DFT results

potassium titanium tungsten nitride (K2TiWN4) in No. 82, point defect V_Ti^{0}, supercell size: 40 atoms by PBEsol -> net spin moment of the cell 4 μB, largest spin moment on one atom 0.311 μB
tantalum aluminum silicide (Ta5AlSi2) in No. 69, point defect Pb_Al, on 1 of 4 sublattice sites by rMS-RPBEl -> density of states within about 0.4 eV of the Fermi level 0.299 states/eV per atom
Cl6GeK2 in No. 87 by r²SCANh -> theoretical gap between filled and empty levels 3.194 eV
B8C4S3Se in No. 5 by r2SCAN -> onset of strong absorption (10 per μm) 4.362 eV, reflectance at 589 nm 23.49 %, refractive index at 589 nm 2.881, extinction coefficient at 589 nm 0.002, refractive index at 193 nm 4.242, extinction coefficient at 193 nm 1.915